First-principles data

| compound | space group | theory | theoretical VBM–CBM gap [eV] |
|---|---|---|---|
| monoclinic AlI5NbSe2 | C2/m, monoclinic | HSE06 hybrid DFT | 1.9 |